DFT results

Calculations on an Al-for-Cd substitution (site 6 of 7) in MgCd₇SSe₇ [P3m1] (1 in 21) with HSE06 yield a calculated gap between the highest occupied and lowest unoccupied levels of 0.000 eV.